At the PBEsol level, the band of the antisymmetric O-C stretch of CH bonded to two O (one mode per cell) at the reacting site after the step O-HfCl3* + HCOOH → O-HfCl2(O2CH)* + HCl (earlier: HfCl4 binds at O-H and loses Cl as HCl) on (101) surface of α-cristobalite SiO₂ with 4.9 Q³ silanols/nm² (cell area 1.6 nm²) (remark: not checked against measurements; another conformer than in r2SCAN+rVV10; the product may have lower forms) shows an IR intensity per cell with the field normal to the surface of 66 km/mol.